DFT results

formula  system  method  remark  infrared intensity (per cell, field normal to the surface) [km/mol]
α-cristobalite SiO2(101) with 4.9 single silanols per nm²  band of the skeletal bend at N bonded to two C and Mo (mixed with the skeletal bend at Mo bonded to three N and O; one mode per cell) at the reacting site after the step O-H* + Mo(NtBu)2(NMe2)2 → O-Mo(NtBu)2(NMe2)* + HNMe2, 1.6 nm² cell  DFT-PBEsol  not checked against measurements; the product may have lower forms  0.5
NH$_{2}$/H-terminated Si(100)-(2×1) (one of each per dimer, all NH$_{2}$ on the same side of the dimer row)  band of the bend of NH bonded to Hf and Si (the higher in wavenumber of 2 such; one mode per cell) at the reacting site after the step N-H* + HfCl4 → N-HfCl3* + HCl, cell area 1.2 nm²  DFT-PBEsol  not checked against measurements; the product may have lower forms  29